Simulation summary

Zn2Ge2AsP3 in C2, electrons by r2SCAN with spin–orbit coupling -> maximum PF/τ at 300 K 21 ×10¹⁰ W/(m K² s), maximum PF/τ at 600 K 70 ×10¹⁰ W/(m K² s), maximum PF/τ at 900 K 120 ×10¹⁰ W/(m K² s)